Q: What does r2SCAN meta-GGA give for Ni4Sc3Si4 (No. 71)?
A: The shear modulus is 102 GPa and the Young's modulus is 249 GPa.